Within TM, the (010) facet of orthorhombic La₂Cu₂O₅ (lanthanum copper oxide) in Pbam (film thickness 5.2 Å) is found to have a density of states within about 0.2 eV of the Fermi energy of 0.321 states/eV per atom.

Within PBEsol, the point defect Y_Fe⁰ (site 1 of 2) in orthorhombic Y-Fe-Ga compound YFe₆Ga₆ in Immm (cell size N_atoms = 26) is found to have a density of states within about 0.4 eV of the Fermi energy of 0.670 states/eV per atom, a spin polarization near the Fermi level of -24.73 %, a cell spin magnetic moment of 17.8 μB and a highest spin magnetic moment among all atomic sites of 2.169 μB.

Within r2SCAN, the point defect Mo_Ta in B-Ta₂O₅ in C2/c (dopant: Mo, 25%) is found to have a cell spin magnetic moment of 1 μB and a highest spin magnetic moment among all atomic sites of 0.803 μB.

Within PET-OMAD-S (machine-learned potential), the point defect V_Zn⁰ (next to 6 Sc, 3 Zn and 2 Zr) in rhombohedral Sc-Zr-Zn compound Sc₂Zr₃Zn₂ in R3m (28-atom simulation cell, with respect to the elemental phases) is found to have a formation energy of 1.68 eV.

Within r2SCAN+SOC, Y4CBi2 in Fmmm is found to have a density of states within about 0.4 eV of the Fermi energy of 0.684 states/eV per atom.

Within TPSS, Ir substituting for V in Ba3V2O8 in R-3m (1 in 8) (remark: doubtful: it includes the strain energy of another functional's geometry) is found to have a ΔE_sub of 8.58 eV.

Within r2SCAN, the (11-20) surface of Ba2AgAuAs2 in P-6m2 (4.5 Å film) is found to have an ionization energy of 3.28 eV.

Within HSE06, orthorhombic In₂Al₄PSb₅ in Aem2 (remark: doubtful: it includes the strain energy of another functional's geometry) is found to have a mixing enthalpy with respect to Pmm2 In₆PSb₅ and Pmm2 Al₆PSb₅ of 1.255 meV/atom.

Within r2SCAN, tetragonal BaLaTi₂O₆ (barium lanthanum titanium oxide) in P4/mmm is found to have an a-axis length of 3.975 Å, a unit cell dimension c of 7.907 Å, a volumetric mass density of 6.221 g/cm³, a mean nearest-neighbor separation of 2.134 Å and a mean interatomic distance between barium and its 12 nearest neighbouring atoms of 2.871 Å.

Within PBEsol, Hf substituting for Ti in TiFe3C in Pm-3m (1 in 8) is found to have a density of states within about 0.4 eV of the Fermi energy of 0.668 states/eV per atom.

Within MS-PBEl, orthorhombic Nb-V-W-Mo compound NbV₂W₃Mo₆(010) surface in Cmmm (film thickness 4.7 Å) is found to have a work function Φ of 3.83 eV.

The (100) facet of monoclinic InAl₅As₆ (indium aluminum arsenide) in C2 (film thickness 12.2 Å) was studied in EV93, where its CBM depth below vacuum equals 3.75 eV.